compound & symmetry & case & method & remark & result \\
\hline
tetragonal Cs$_{2}$AgPbCl$_{6}$ & I4/m, no. 87 & $\mathrm{Ag_{Cl}}^{0}$ defect, periodic cell with 40 atoms & r2SCAN+rVV10 & - & average DOS within approximately ±0.4 eV of the Fermi level 0.144 states/eV per atom \\
triclinic TiZn$_{2}$Al$_{5}$ & P$\bar{1}$, no. 2 & - & LDA & - & average DOS within approximately ±0.4 eV of the Fermi level 0.351 states/eV per atom \\
orthorhombic SiSn & Pmna, no. 53 & - & r2SCAN & - & average DOS within approximately ±0.4 eV of the Fermi level 0.099 states/eV per atom \\
rhombohedral Ni$_{4}$ZnO$_{8}$ & R$\bar{3}$m, no. 166 & $\mathrm{Ir_{Ni}}$ defect (site 1 of 2), 1 out of 8 & PBEsol & not the ground state; doubtful: the cells may differ in a second way, such as a distortion that only some of them made, so their differences needn't come from the stated change & average DOS within approximately ±0.4 eV of the Fermi level 0.473 states/eV per atom; spin polarization near E$_{F}$ 16.98 % \\